At the r2SCAN+rVV10 level, the band of the O-H stretch of hydrogen-bonded OH bonded to two Al and Hf (the higher in wavenumber of 2 such; one mode per cell) at the reacting site after the step O-HfCl3* + H2O → O-HfCl2(OH)* + HCl (earlier: HfCl4 binds at O-H and loses Cl as HCl) on hydroxylated α-Al2O3(0001), with 15.3 bridging OH per nm² (1.4 nm² cell) (remark: not checked against measurements; the product may have lower forms) shows an infrared intensity (per cell, field normal to the surface) of 3.8 km/mol. According to r2SCAN+rVV10//rev-vdW-DF2, the reaction cyclo[CH2CH2CH2CH2CH2CH2CH2CH]* → cyclo[CH2CH2CH2CH2CH2CH2CHCH]* + H* on Ru(0001) (remark: not checked against measurements) has a reaction energy (each species adsorbed separately) of -0.78 eV. According to DFT-r2SCAN, tungsten interstitial at the 30° Shockley partial in silicon [Fd-3m] (Burgers vector 1/6⟨112⟩, line along ⟨110⟩, glide plane (111), core structure: glide set, with its core atoms paired along the line, one defect per 15.4 Å of line) has a distance from W to its nearest atom (in the bulk, charge 0) of 2.44 Å, a Löwdin charge of W (in the bulk, charge 0) of 0.04 e and a relaxation volume (in the bulk, charge 0) of 2.5 Å³. At the DFT-HSE06 level, N on O's site in amorphous Ga-Zn oxide (Ga:Zn = 1:2) (at an O site originally bonded to Zn at 1.96 Å, Zn at 1.97 Å, Zn at 1.99 Å, Zn at 2.00 Å) (remark: a learned potential made the glass; not checked against measurements, and a related check on crystals missed; one site in one model) shows a transition level above valence band (+1/-1) of 1.41 eV. According to PBEsol on HSE06 geometries, Ni_i in wurtzite gallium nitride (charge +1, spin 1/2, about Cs symmetry, nucleus: Ni with 3 N at 1.92 to 1.98 Å and 6 Ga at 2.31 to 2.46 Å, part of the defect and with the most spin) has a net spin on the atom (in its Voronoi cell) of 0.683 electrons. According to DD-PBE0 on HSE06 geometries, the C_O-B_Si associate in quartz (silica) [P3221] (charge -1, spin 1, about C1 symmetry, nucleus: C with 1 B at 1.59 Å and 1 Si at 1.78 Å, part of the defect and with the most spin) has an isotropic ¹³C hyperfine coupling a of 91.9 MHz, an axial ¹³C hyperfine coupling b (A∥ = a + 2b) of -36.9 MHz and a net spin on the atom (in its Voronoi cell) of 1.694 electrons. According to PBEsol on r2SCAN+rVV10 geometries, a substrate-free Hf0.5Zr0.5O2 film with a thickness of 8 cation layers, cut parallel to the (110) plane of the polar Pca21 crystal (polar axis c, Hf and Zr in alternate planes, with 1 HCl taken up on each face per 37 Å² cell) (remark: not checked against measurements) has a surface energy (mean of both faces, relative to the crystal and free HCl at 0 K) of 0.5 J/m², an energy relative to the bulk monoclinic (P21/c) phase and free HCl at 0 K of 208.8 meV per cation, an energy of the crystal that it was cut from relative to the bulk monoclinic (P21/c) phase of 55.8 meV per cation and an energy change from the bare film (per HCl taken up, negative if favorable) of -2.432 eV. At the DFT-r2SCAN level, a Si dangling bond (backed by two Si and one O) near the interface of HfO2/nitrided SiO2 on Si(001) (0.4 Å into the Si from interface 1, the upper (001) face of Si against SiO2, total charge 0, reaction: Si• + H2 → Si-H + H) (remark: one path at one site in one model; the released atom ends up bonded, not free; only H's modes are counted; the same calculation in HSE06 missed its lab check) shows a zero-point correction to the forward barrier (with hydrogen) of -0.130 eV, a zero-point correction to the forward barrier (with deuterium) of -0.092 eV, a zero-point correction to the reverse barrier (with hydrogen) of -0.210 eV, a zero-point correction to the reverse barrier (with deuterium) of -0.148 eV, a zero-point correction to the reaction energy (with hydrogen) of 0.080 eV and a zero-point correction to the reaction energy (with deuterium) of 0.057 eV. At the PBE0-D3(BJ)//ωB97X-D3(BJ) level, Mo(CO)⁻ formation through loss of neutral CO in DEA to gaseous Mo(CO)2 (remark: not checked against measurements; a ground state's spin is unsure) shows a thermochemical threshold energy at 0 K of 1.13 eV. At the DFT-r2SCAN level, Rh_Al in B2 ruthenium aluminide [Pm-3m] (remark: not checked against measurements) shows an isotropic principal value of the elastic dipole (positive if it expands the crystal) of 2.7 eV. According to HSE06 ΔSCF on r2SCAN+rVV10 geometries, an N atom (bonded to 2 H and C) of gaseous (3-aminopropyl)triethoxysilane (APTES) (isolated molecule) has a core-level N 1s binding energy (from the vacuum level, calibrated to one measured line) of 404.56 eV and a core-level N 1s binding-energy shift (relative to N bonded to 3 H in gaseous NH3) of -0.96 eV. At the ωB97X-D3(BJ) level, gaseous GeMe3(SiCl3) (name: trimethyl(trichlorosilyl)germane) shows a Ge-C distance (center to ligand) of 1.950 Å, a Ge-Si distance of 2.357 Å, a C-Ge-C angle of 111 degrees and a C-Ge-Si angle of 108 degrees. At the RPBE//rev-vdW-DF2 level, the loss of one H atom from adsorbed CH3N(CH)CH2 to the Ir(111) surface, leaving CH3N(CH)CH* and H* shows an activation barrier from the adsorbed reactant of 0.34 eV. According to detailed balance with unit sticking on r2SCAN+rVV10//rev-vdW-DF2, HfBr3 adsorbed on the Si-terminated HfSi(210) surface (b < c < a) (remark: the same calculation in rev-vdW-DF2 missed its lab check on binding energies) has a log10 of the desorption rate constant in s⁻¹ (200 °C) of -25.3, a log10 of the desorption rate constant in s⁻¹ (300 °C) of -17.8 and a log10 of the desorption rate constant in s⁻¹ (400 °C) of -12.6. According to detailed balance with unit sticking on r2SCAN+rVV10//rev-vdW-DF2, NbI4 adsorbed on Si-terminated NbSi2(10-12) (remark: the same calculation in rev-vdW-DF2 missed its lab check on binding energies; the surface itself rearranges) has a log10 of the desorption rate constant in s⁻¹ (200 °C) of -27.6, a log10 of the desorption rate constant in s⁻¹ (300 °C) of -19.6 and a log10 of the desorption rate constant in s⁻¹ (400 °C) of -14.0. At the DFT-r2SCAN level, an In atom (bonded to 6 O at 2.12 to 2.46 Å) in amorphous In-Ga-Zn oxide (In:Ga:Zn = 2:2:1) (defect-free, quenched sample 4) (remark: such values missed their lab check, which had only other elements; a learned potential made the glass) shows a quadrupole coupling C_Q of ¹¹⁵In of 206 MHz and a field-gradient asymmetry η of 0.49. At the HSE06+rVV10 on r2SCAN+rVV10 geometries level, one platinum atom on free-standing monolayer 1H-MoS2 with a vacancy of one molybdenum and all its six sulfur neighbours (where it lands, in a periodic sheet of 74 atoms) shows a highest filled level relative to the vacuum (on the atom's side) of -6.13 eV and a lowest empty level relative to the vacuum (on the atom's side) of -5.49 eV. According to ωB97X-D3(BJ), the transition state for the insertion reaction SiCl(CH3)3 + SiH2 → CH3SiH2SiCl(CH3)CH3 in the gas phase (singlet path) has a Si-C distance (breaking bond) of 2.14 Å, a Si-C Mayer bond order (breaking bond) of 0.60, a Si-Si distance (forming bond) of 2.34 Å, a Si-Si Mayer bond order (forming bond) of 0.82, a Si-C distance (forming bond) of 2.16 Å and a Si-C Mayer bond order (forming bond) of 0.60. According to r2SCAN+rVV10, wurtzite Al0.83Sc0.17N doped with 16.7% Gd on the cation sites (stress-free, one quasi-random Al32Sc8Gd8N48 cell) has an effective coordination number of Al of 3.9, a mean bond length of Al of 1.916 Å, an effective coordination number of Gd of 4.0, a mean bond length of Gd of 2.238 Å, an effective coordination number of Sc of 4.0 and a mean bond length of Sc of 2.092 Å. According to LAK on r2SCAN geometries, an O atom (neighbours Ga at 1.81 Å (which has 4 O), Zn at 1.94 Å (4 O), Zn at 2.01 Å (3 O), Zn at 2.46 Å (5 O); 2.49 Å from the defect) at interstitial H (charge -1; as H on metal; nearest metals Zn at 1.7 Å, Zn at 1.8 Å, Ga at 3.0 Å, Ga at 3.0 Å and Zn at 3.2 Å) in amorphous InGaZnO4 (remark: such values missed their lab check; a learned potential made the glass; usually not the lowest form at this charge; the sign means little, as η is near 1) has a quadrupole coupling C_Q of ¹⁷O of 2.94 MHz and a field-gradient asymmetry η of 0.89. At the RPBE//rev-vdW-DF2 level, the reaction Mo(CO)6* → Mo(CO)5* + CO* on Si-terminated tetragonal MoSi2(112) precovered with 15.7 Si per nm² (1.65 nm² cell) (remark: the barrier may be far too high, as the path may not begin at the reactant's lowest pose; the surface itself rearranges; the layer rearranges into a lower form than its reference; the search may have missed a lower arrangement of the layer; the layer is metastable; the barrier may be far too high, as the top wasn't joined to the reactant; no saddle, as the path falls straight to the products) shows an energy of the proposed path's top relative to the gas-phase reactant of 0.48 eV. At the PBE0-D3(BJ) level, gaseous GeMe(OH)3 shows a dipole moment of 0.28 D, a HOMO energy of -8.58 eV, a calculated HOMO-LUMO gap of 7.98 eV, a zero-point energy of 204.9 kJ/mol, a standard entropy at 298 K of 371 J/(mol K) and a harmonic wavenumber of the strongest infrared band of 710 cm-1. At the vdW-DF2 level, HfCl4 adsorbed on bare Mo(110) (coverage 0.89 per nm², intact) shows a shortest bond from adsorbate Hf to surface Mo of 2.88 Å. At the r2SCAN-D4//ωB97X-D3(BJ) level, the gas-phase dissociative electron attachment e⁻ + Ti(MeCp)Br3 → TiBr3⁻ + MeCp (remark: not checked against measurements) shows a thermochemical threshold energy at 0 K of 1.19 eV.